GaAs (F-43m), C on Ga's site at the antiphase boundary on (110), after sliding sideways from the ideal structure, charge +1, relative to its site in the bulk; PBEsol on rescaled r2SCAN geometries (VASP) (remark: not checked against measurements; the reference site may not be converged); E_site at d = 0.9 Å from the fault center (neighbors: 1 Ga, 3 As): -0.693 eV; site energy ΔE for 4-fold As coordination, 3.0 Å from the central plane of the planar defect: 0.088 eV
amorphous SiO₂ with 4.1 OH/nm², band of the bend of OH bonded to Si (the highest in wavenumber of 3 such; one mode per cell) at the reacting site after the step O-H* + SiMe3Cl → O-SiMe3* + HCl, lateral cell size 1.5 nm²; GGA-PBEsol (remark: such values missed their lab check in r2SCAN+rVV10; one small patch, and a learned potential made the glass; the product may have lower forms); harmonic vibrational frequency: 1189 1/cm
HF adsorbed on bare Ge(111), with adatoms and rest atoms (2×2), coverage 0.60 per nm², intact; r2SCAN+rVV10; shortest nonbonded H···Ge distance between adsorbate H and surface Ge: 2.32 Å; largest Δr(F–H) upon adsorption: 0.025 Å
Al-O hydrolysis step in acidic wet etching of Al₂O₃ (modeled by the AlF₂(H₂O)-OAl(OH)₂(H₂O) cluster) with aqueous H₃O⁺, hydrolysis in 1 M etchant with 3 extra explicit solvent waters; B3LYP-D4/C-PCM (remark: this method missed its lab check; the metal has fewer neighbors than in many solids, so may react far more easily than its film; the metal may hold too few waters; ωB97M-V's barriers on metals are below measured ones; forms with a further bridge, which can be much lower, were left out); Gibbs free energy increase at 25 °C between the two points that define the ωB97M-V barrier: 45.7 kJ/mol
fluorine substituting for oxygen in amorphous InGaZnO₄, O site originally coordinated by Ga (1.89 Å), two Zn (2.07 and 2.15 Å) and In (2.13 Å); HSE (remark: a learned potential made the glass; not checked against measurements; one site in one model); V_O filling energy per ½F₂ (charge 0 vacant, +1 occupied, εF at the CBM, negative if energy is released): -4.33 eV; V_O filling energy per ½F₂ (charge +2 vacant, +1 occupied, εF at the CBM, negative if energy is released): -3.90 eV
bare Mo(110), C atom (bonded to 3 H and N; one of 8 alike) of intact adsorbed Ti(NMe2)4, coverage 0.89 per nm²; r2SCAN+rVV10; smallest bond length d(C–H): 1.09 Å; maximum bond distance r_max(C–H): 1.10 Å; C–N bond length: 1.45 Å; z coordinate relative to the highest non-hydrogen atom of the slab without adsorbate: 5.2 Å
the reaction HCl* → Cl* + H* on Al/Sc-terminated Al3Sc(111) precovered with 8.6 Cl per nm², 1.16 nm² cell; harmonic transition-state theory on RPBE//rev-vdW-DF2 (remark: the reactant is unbound in this method, so this means little); decadic logarithm of the forward rate coefficient in s⁻¹ at 200 °C: 5.1; decadic logarithm of the forward rate coefficient in s⁻¹ at 300 °C: 6.2; decadic logarithm of the forward rate coefficient in s⁻¹ at 400 °C: 6.9
Ru(0001) with O preadsorbed in 25% of the hcp hollows (2×2) after an uptake of 11.9 × 10¹⁴ Cl atoms/cm², reaction HCl(g) → Cl(surface) + 1/2 H2(g), lateral cell area of 1.01 nm²; RPBE//r2SCAN+rVV10 (remark: r2SCAN+rVV10 missed its lab check; a rebuilt layer, which a real surface needn't reach); average ΔE of reaction over the coverage range from zero to the present coverage: 0.14 eV
strontium-doped Hf₀.₅Zr₀.₅O₂ in the polar Pca2_1 phase, Sr on 3.12% of cation sites with compensating V_O on 1.56% of O sites, (111)-oriented film at +1% biaxial strain, single Zr₁₆Hf₁₅SrO₆₃ special quasirandom structure; r²SCAN (remark: not checked against measurements); mean static dielectric constant at fixed strain: 25.0; through-thickness static dielectric constant at fixed strain: 24.4; direction-averaged optical permittivity: 4.81; ε11^S (static, a = long axis): 21.5; clamped static relative permittivity along b: 26.7; low-frequency dielectric constant along [001], the polar axis, at constant strain: 26.9
gas-phase reaction GeH3(OMe) → GeH3 + OMe; a collision-limit estimate on ωB97M-V//PBE0-D3(BJ) (remark: not checked against measurements); common logarithm of an upper bound on the high-pressure-limit rate constant in s⁻¹ at 200 °C: -21.0; common logarithm of an upper bound on the high-pressure-limit rate constant in s⁻¹ at 300 °C: -14.2; common logarithm of an upper bound on the high-pressure-limit rate constant in s⁻¹ at 400 °C: -9.4
rutile SnO₂, Pd incorporated on the Sn sublattice (Pd_Sn); DD-RSH-CAM; luminescence band width at room temperature for capture of an electron by the defect with charge +1: 0.64 eV
amorphous HfO₂ on an amorphous InGa₃Zn₂O₈ substrate, O atom (bonded to 2 Ga at 1.79 to 2.01 Å and 1 In at 2.14 Å; 3.7 Å from the defect's centre; 2.4 Å into the amorphous InGa3Zn2O8 from the interface) at an O vacancy (charge 0; 4.1 Å into the amorphous InGa3Zn2O8 from the interface) in a stack; r2SCAN ΔSCF on HSE06 geometries (remark: atoms' shifts narrowly missed their lab check; one small model of the interface; includes a wider rearrangement of the stack); ΔEB(O 1s) referenced to the average line position inside the a-InGa₃Zn₂O₈ layer without the defect: -0.87 eV